When the (1 1 0) surface plane of Co2GeZn (space group P4/mmm) (6.0 Å film) is calculated with optB86b-vdW (remark: doubtful: it includes the strain energy of another functional's geometry), the surface energy σ is 1.57 J m-2.
We ran DFT-LDA on the (1 1 0) surface plane of Al5IrNi3Pt (space group P4mm) (8.2 Å film) (remark: doubtful: it includes the strain energy of another functional's geometry) and found that its surface energy σ is 2.00 J m-2.
We ran MACE-MPA-0 (machine-learned potential) on the (1 1 0) surface plane of Ag2Al8Cu3 (space group Cmmm) (13.7 Å film) and found that its surface energy σ is 0.85 J m-2.
When the (1 0 0) surface plane of BaInP (space group Pnma) (15.2 Å film) is calculated with r²SCAN, the surface energy σ is 0.81 J m-2.
When the (010) surface of MgCdHgS3 (space group Imm2) (4.1 Å film) is calculated with r2SCAN+rVV10+SOC (remark: doubtful: it includes the strain energy of another functional's geometry), the surface energy σ is 0.48 J m-2.
We ran HISS on the (110) surface of CaIrB (space group C2/m) (10.9 Å film) (remark: doubtful: it includes the strain energy of another functional's geometry) and found that its surface energy σ is 1.20 J m-2.
We ran HSE on the (0 1 0) surface plane of Ca3Pt4Si2 (space group C2/m) (6.4 Å film) (remark: doubtful: it includes the strain energy of another functional's geometry) and found that its surface energy σ is 1.09 J m-2.
When the (001) surface of monoclinic AlNbO4 (space group C2/m) (6.2 Å film) is calculated with PET-OMat-S (machine-learned potential), the surface energy σ is 0.66 J m-2.
We ran DFT-LDA on the (1 1 0) surface plane of Co2GeTi (space group Fm-3m) (8.2 Å film) (remark: doubtful: it includes the strain energy of another functional's geometry) and found that its surface energy σ is 2.12 J m-2.
When the (1 0 0) surface plane of GeLi2PbSe4 (space group I-42m) (10.3 Å film) is calculated with r²SCAN, the surface energy σ is 0.36 J m-2.
When the (11-20) surface plane of LiLuSTe (space group P3m1) (6.1 Å film) is calculated with GGA-PBEsol, the surface energy σ is 0.69 J m-2.
We ran PET-MAD-S 1.6 (machine-learned potential) on the (1 0 0) surface plane of AsCaMgSbSr (space group Cmc21) (9.0 Å film) and found that its surface energy σ is 0.90 J m-2.
We ran PET-MAD-S 1.6 (machine-learned potential) on the (0 1 0) surface plane of AlNb5 (space group Cmmm) (6.8 Å film) and found that its surface energy σ is 2.57 J m-2.
When the (11-20) surface plane of Cd4Se2Te3Zn (space group R3m) (4.4 Å film) is calculated with optPBE-vdW (remark: doubtful: it includes the strain energy of another functional's geometry), the surface energy σ is 0.28 J m-2.
When the (11-20) surface plane of AsCdInS (space group R3m) (10.6 Å film) is calculated with PET-MAD-S 1.6+D3(BJ) (machine-learned potential), the surface energy σ is 0.62 J m-2.
We ran BEEF-vdW on the (1 0 0) surface plane of Al2Pd8Sb (space group C2/m) (13.2 Å film) (remark: doubtful: it includes the strain energy of another functional's geometry) and found that its surface energy σ is 1.51 J m-2.